First-principles data

[r2SCAN on r2SCAN+rVV10 geometries] HfO2(-111) (monoclinic, hydroxylated, 2.3 terminal OH nm⁻² + 2.3 bridging OH nm⁻²), surface O atom (bonded to H and Hf, and to In of the adsorbate; 0.1 Å above the adsorbate-free surface's top heavy atom) beside intact adsorbed InCl3, coverage = 0.76/nm2: ground-state partial charge on O from Bader analysis = -1.28 e, Bader charge on core-ionised O, counting the hole's positive charge = -0.81 e
[r2SCAN on r2SCAN+rVV10 geometries] α-cristobalite SiO2(101) with 4.9 single silanols per nm², O atom (in C3H11AlNO3; bonded to 2 O) of the adsorbed product of the step O-AlH2(NMe3)* + O3 → O-AlH(NMe3)(OOOH)* (earlier: AlH3(NMe3) binds at O-H and loses H as H2), coverage 0.61 per nm² (remark: the product may have lower forms; less sure, as electrons probably drifted into a level that the hole pulls down): Bader charge on core-ionised O, counting the hole's positive charge = 0.04 e, increase in the adsorbate's Bader electron population with the core hole (an overestimate of the charge transfer) = 0.18
[r2SCAN on r2SCAN+rVV10 geometries] hydroxylated monoclinic ZrO2 (-111) facet with 4.5 μ-OH groups per nm², surface O atom (bonded to 2 Zr, and to Zr of the adsorbate; 0.4 Å below the adsorbate-free surface's top heavy atom) beside the adsorbed product of the step (O)2Zr(NEtMe)2* + H2O → (O)2Zr(NEtMe)(OH)* + HNEtMe (earlier: Zr(NEtMe)4 binds at O-H and loses NEtMe as HNEtMe, then the grafted group loses NEtMe as HNEtMe to another O-H), coverage = 0.75/nm2 (remark: the product may have lower forms): ground-state partial charge on O from Bader analysis = -1.29 e, Bader charge on core-ionised O, counting the hole's positive charge = -0.80 e
[r2SCAN on r2SCAN+rVV10 geometries] TiO2(001) (anatase, hydroxylated, terminal OH at 4.7 nm⁻²), surface O atom (bonded to Ti, and to Ti of the adsorbate; level with the adsorbate-free surface's top heavy atom; one of 2 alike) beside the adsorbed product of the step O-H* + O-TiBr3* → (O)2TiBr2* + HBr (earlier: TiBr4 binds at O-H and loses Br as HBr), coverage = 0.78/nm2 (remark: the real surface's full reconstruction is left out; the product may have lower forms): ground-state partial charge on O from Bader analysis = -1.07 e, Bader charge on core-ionised O, counting the hole's positive charge = -0.69 e, spread of the O 1s initial-state shifts across like atoms (highest minus lowest) = 0.06 eV